Simulation summary

formula & case & functional & result \\
\hline
Cd-doped layered hexagonal ZnO (8.33% of cation sites, layers held flat) & on a wurtzite-phase (0001) template at +1% epitaxial strain, single quasirandom Zn44Cd4O48 supercell & r2SCAN+rVV10 & effective CN of Zn 3.3; average first-shell bond length of Zn 1.900 Å; effective CN of Cd 4.1; average first-shell bond length of Cd 2.138 Å; effective CN of O 3.2; average first-shell bond length of O 1.910 Å \\
Ca-doped layered hexagonal ZnS (25% of cation sites, layers held flat) & cell and ions relaxed to zero stress, single Zn36Ca12S48 SQS cell & r2SCAN+rVV10 & effective CN of Zn 3.5; average first-shell bond length of Zn 2.346 Å; effective CN of Ca 4.8; average first-shell bond length of Ca 2.706 Å; effective CN of S 3.5; average first-shell bond length of S 2.405 Å \\